HfRhCuZn in F-43m, Nb substituting for Hf, 1 in every 8 substituted | HSE06 | substitution energy: 0.96 eV
La2PdSi3 in P6/mmm, Pb substituting for Si, 1 in every 12 substituted | optB88-vdW (remark: doubtful: it includes the strain energy of another functional's geometry) | substitution energy: 1.55 eV
MgLaCoAl2 in P4/mmm, Pt substituting for Co, 1 in every 8 substituted | PET-OMat-S (machine-learned potential) | substitution energy: -1.07 eV
Ti3Pt in Pm-3n, Nb substituting for Ti, 1 in 24 | HSE06 | substitution energy: -0.04 eV
TaMoN in P4/nmm, Sc substituting for Ta, 1 in every 8 substituted | PET-MAD-S 1.6 (machine-learned potential) | substitution energy: -1.94 eV
AgIn5S4Se4 in P-42m, Zr substituting for In (next to 2 S and 2 Se), 1 in every 10 substituted | HSE06 (remark: doubtful: a missing or small moment may come from starting with too little spin, or none) | substitution energy: -0.95 eV
KH3O2 in P21/c, Cs substituting for K, 1 in every 8 substituted | optB88-vdW (remark: doubtful: it includes the strain energy of another functional's geometry) | substitution energy: 0.31 eV
FeCo2Ga in Fm-3m, Cd substituting for Fe, 1 in every 8 substituted | PBEsol | substitution energy: 1.61 eV